DFT results

Q: What does DD-PBE0 give for N on O's site in amorphous InGaZnO4 (cooled at 3 K/ps) (at an O site originally bonded to Ga at 1.85 Å, Zn at 1.96 Å, In at 2.16 Å, In at 2.38 Å, Fermi level at the conduction band minimum, against ½N2 and ½O2) (remark: a learned potential made the glass; not checked against measurements, and a related check on crystals missed; one site in one model)?
A: The formation energy (charge +1) is 6.30 eV and the formation energy (charge -1) is 2.93 eV.

Task: estimate the r2SCAN result for one added water molecule (whole or as two hydroxyls) in amorphous In-Ga-Zn oxide (In:Ga:Zn = 1:1:4) (at a site beside a void where it rests at charge 0 as two hydroxyls, with O bonded to Zn at 2.06 Å, Zn at 2.14 Å, In at 2.20 Å, and O bonded to Zn at 2.06 Å, In at 2.20 Å, Fermi level at the conduction band minimum, against water vapour) (remark: a learned potential made the glass; not checked against measurements, and a related check on crystals missed; without dispersion; one site in one model).
Answer: formation energy (charge 0) -1.44 eV

Task: estimate the optB88-vdW//rev-vdW-DF2 result for CH₃CCCCH₃* on Al/Ni-terminated NiAl(110) (remark: the same calculation in rev-vdW-DF2 missed its lab check).
Answer: formation energy (against CH4(g) and H2(g)) 5.31 eV

Q: What does HISS give for Cl interstitial in amorphous In-Zn-O (In:Zn = 1:3) (at a site where it rests at charge -1 as a chloride ion, with Cl bonded to Zn at 2.37 Å, Zn at 2.56 Å, Zn at 2.73 Å, Zn at 2.74 Å, Zn at 2.79 Å, Zn at 2.84 Å, Fermi level at the conduction band minimum, against ½Cl2) (remark: a learned potential made the glass; not checked against measurements; one site in one model; includes a lasting rearrangement of the glass)?
A: The formation energy (charge -1) is -0.57 eV.

Task: estimate the r2SCAN result for a vacant Si site near the boundary between Si₄O₅N₂ and a Si(001) substrate (3.3 Å into the Si from interface 2, at a site bonded to 4 Si, Fermi level at the VBM of Si, against Si) (remark: one site in one model; includes a wider rearrangement of the stack; the carrier is trapped on other atoms nearby; not converged with the cell's size; not checked against measurements).
Answer: formation energy (charge +1) 2.64 eV

Q: What does RPBE//rev-vdW-DF2 give for adsorbed CH₃NH on Si-terminated TaSi₂(101̄2) (remark: the same calculation in rev-vdW-DF2 missed its lab check)?
A: The formation energy (against CH4(g), NH3(g) and H2(g)) is 0.42 eV.

Task: estimate the RPBE//rev-vdW-DF2 result for CH3CH(CH2)OH adsorbed on Co(0001) (remark: the same calculation in rev-vdW-DF2 missed its lab check).
Answer: formation energy (against CH4(g), H2O(g) and H2(g)) 3.61 eV

Q: What does rev-vdW-DF2 give for cyclo[CCCH2CHCHCHCHCH2] adsorbed on Al/Ir-terminated IrAl(110) (remark: this method missed its lab check)?
A: The formation energy (against CH4(g) and H2(g)) is 7.36 eV.

Task: estimate the HSE06 result for a substitutional chlorine impurity (Cl_O) in an amorphous oxide of In and Ga in the atomic ratio 1:5 (at an O site originally bonded to Ga at 1.89 Å, Ga at 1.93 Å, Ga at 2.06 Å, Ga at 2.28 Å, Fermi level at the conduction band minimum, against ½Cl2 and ½O2) (remark: a learned potential made the glass; not checked against measurements; one site in one model; includes a lasting rearrangement of the glass).
Answer: formation energy (charge -1) 3.32 eV

Q: What does HSE06 give for interstitial F in amorphous In-Ga-Zn oxide (In:Ga:Zn = 1:1:2) (at a site where it rests at charge -1 as a fluoride ion, with F bonded to Ga at 1.95 Å, In at 2.38 Å, In at 2.39 Å, Fermi level at the conduction band minimum, against ½F2) (remark: a learned potential made the glass; not checked against measurements; one site in one model)?
A: The formation energy (charge -1) is -3.13 eV.

Task: estimate the HSE06 result for a substitutional chlorine impurity (Cl_O) in an amorphous oxide of In and Zn in the atomic ratio 1:2 (at an O site originally bonded to Zn at 1.87 Å, Zn at 1.89 Å, In at 2.13 Å, Fermi level at the conduction band minimum, against ½Cl2 and ½O2) (remark: a learned potential made the glass; not checked against measurements; one site in one model; in a larger cell the conduction band may take its electrons; includes a lasting rearrangement of the glass).
Answer: formation energy (charge -1) 2.67 eV

Q: What does rev-vdW-DF2 give for RuO adsorbed on Ru(0001) precovered with 5.9 N per nm² (1.02 nm² cell) (remark: this method missed its lab check on clean surfaces)?
A: The formation energy (against Ru(s), H2O(g) and H2(g)) is 1.37 eV and the change in adsorption energy from the clean surface (positive if weaker) is 0.15 eV.

Q: What does HSE06 (relaxed in HSE06) give for interstitial O in amorphous In-Ga oxide (In:Ga = 1:2) (at a site where it rests at charge 0 as a peroxide ion, with O bonded to Ga at 1.88 Å, Ga at 2.12 Å, and O bonded to Ga at 2.00 Å, Ga at 2.01 Å, Fermi level at the conduction band minimum, against ½O2) (remark: a learned potential made the glass; not checked against measurements, and a related check on crystals missed; one site in one model)?
A: The formation energy (charge 0) is 1.07 eV.

Task: estimate the r²SCAN+rVV10//rev-vdW-DF2 result for adsorbed CH₂CH on Si-terminated NiSi₂(111) (remark: the same calculation in rev-vdW-DF2 missed its lab check).
Answer: formation energy (against CH4(g) and H2(g)) 2.08 eV

Task: estimate the optB88-vdW//rev-vdW-DF2 result for NH2 adsorbed on Rh(111) precovered with 1.9 acac per nm² (1.57 nm² cell, acac: acetylacetonate) (remark: the same calculation in rev-vdW-DF2 missed its lab check on clean surfaces).
Answer: formation energy (against NH3(g) and H2(g)) -0.55 eV

Task: estimate the rev-vdW-DF2 result for adsorbed MoO₂(CH₃)I on Mo(321) (remark: this method missed its lab check; some starts fell apart, so it may be short-lived).
Answer: formation energy (against Mo(s), CH4(g), HI(g), H2O(g) and H2(g)) -5.25 eV